Within rev-vdW-DF2, the reaction AlHCl* → AlCl* + H* on Al-terminated D023-ZrAl3(110) is found to have a Al-H distance in the transition state (breaking bond) of 3.19 Å, a magnitude of the transition state's imaginary frequency (rigid slab) of 288 cm-1, a net Bader charge on the adsorbate in the transition state of -0.95 e and a zero-point correction to the forward barrier of -0.06 eV.